Computed values

- Rb4Te3Se (Pm), -3% biaxial strain in the (001) plane: rMS-RPBEl CBM effective mass 1.00 m_e
- Si6H14O5 (C2), at 3 GPa: HISS CBM effective mass 1.02 m_e
- CuInSi2O6 (R3), +0.5% biaxial strain parallel to (0001): r2SCAN CBM effective mass 0.37 m_e
- bismuth selenide (BiSe2) (C2/m), uniaxial strain ∥ [010]: -3.6%, transverse dimensions constant: rev-vdW-DF2 CBM effective mass 0.21 m_e
- C16H4F6P2Se2 (P-1): vdW-DF CBM effective mass 4.77 m_e
- As3N5 (C2/c), at 20 GPa: HSE06 CBM effective mass 0.35 m_e
- KYbBr3 (Pm-3m), +1.5% biaxial strain in the (111) plane: r2SCAN+SOC CBM effective mass 0.38 m_e
- lead zinc selenide (PbZn3Se4) (R3m): r2SCAN CBM effective mass 0.62 m_e